Calculations on magnesium cadmium sulfide (MgCd5S6) (C222) with DFT-HSE06 yield a calculated energy gap of 2.54 eV.
With DFT (LDA), we obtain for PbSnS2 (Amm2) (-1% biaxial strain in the (001) plane) a volume of 23.0 Å^3/atom.
With DFT-r2SCAN, we obtain for Fe3B (I-42m) (-3% biaxial strain in the (001) plane) a DOS near EF (about ±0.4 eV) of 0.532 states/eV per atom, a spin polarisation in the vicinity of the Fermi level of -27.19 % and a maximum site-projected spin moment of 2.331 μ_B.
With PET-OMat-S (machine-learned potential), we obtain for MnFe6Ni (Pmm2) a formation energy from the elements of 0.03 eV atom⁻¹.
Calculations on SrLi2SiTe4 (I222) with DFT-HSE06 yield a calculated energy gap of 1.33 eV.
With PET-OMat-S (machine-learned potential), we obtain for intermetallic RhAg2Cu2Al5 (Cm) (remark: without LO-TO splitting) a maximum zone-center phonon frequency (no LO-TO splitting) of 355 cm⁻¹.
With DFT-r2SCAN, we obtain for Mn6BGe2 (P-62m) a volume of 12.8 Å^3/atom.
Calculations on intermetallic MoPt12 (Im-3) with DFT (LDA) yield a DOS near EF (about ±0.4 eV) of 1.143 states/eV per atom.
Calculations on cesium mercury gallium telluride (CsHg2GaTe4) (I222) with TM yield a formation energy from the elements of -0.42 eV atom⁻¹.
With DFT-HSE06, we obtain for Fe4CoPd2Ni (I4/mmm) a net spin moment of 1.97 μ_B/atom.
Calculations on C14H4I6N4 (P-1) with DFT (LDA) (remark: doubtful) yield a reciprocal of the direction-averaged inverse hole effective mass of 2.390 mₑ.
Calculations on HfVSe3Te (P3m1) with rVV10 yield a volume of 24.9 Å^3/atom.
With DFT-PBEsol, we obtain for hexagonal Gd2O2S (P-3m1) a net spin moment of 2.80 μ_B/atom.
With DFT-r2SCAN, we obtain for Ga3Al3P4Sb2 (P3m1) (remark: doubtful: the gap is so narrow that the bands may be inverted) a reciprocal of the direction-averaged inverse hole effective mass of 0.242 mₑ.
With DFT-r2SCAN, we obtain for intermetallic SrMgPt4Sn2 (R-3m) an a-axis lattice constant of 4.508 Å, a lattice parameter c of 27.56 Å, a volumetric mass density of 11.60 g/cm3, a mean nearest-neighbor separation of 2.717 Å, a d_min(Sr–first shell) of 3.304 Å and a distance from Sr to its farthest first-shell neighbor of 3.799 Å.
Calculations on lithium zinc aluminum oxide (LiZn2AlO4) (I-42m) with DFT-r2SCAN yield a formation energy from the elements of -2.32 eV atom⁻¹.